At the r2SCAN meta-GGA level, In2 O5 Pb3 Se1 [P4/mmm, #123] shows a formation energy of -1.23 eV/atom.

According to r2SCAN meta-GGA, Ba2EuCaMg2 [I4/mmm] (remark: not the ground state) has a formation energy of -0.02 eV/atom.

According to HSE06 hybrid DFT, BaAl2AuZn [I4mm] (remark: doubtful: it includes the strain energy of another functional's geometry) has a formation energy of -0.43 eV/atom.

According to PET-OMAD-S+D3(BJ) (machine-learned potential), GaAl2NP2 [Imm2] has a formation energy of -0.57 eV/atom.